According to RPBE-D3//r²SCAN+rVV10, the SiF4/monoclinic ZrO2(-111) adsorption system, bare surface (coverage 0.75 per nm², intact) (remark: not checked against measurements; at best metastable, as a reacted form is lower in r2SCAN+rVV10) has an adsorption energy (negative if bound) of -1.22 eV.
According to rev-vdW-DF2, MoO2Cl2 on CH3-precovered Mo(110) (7.1 CH3/nm²) (1.12 nm² cell) (remark: this method missed its lab check on clean surfaces) has an adsorption energy (negative if bound) of -2.80 eV.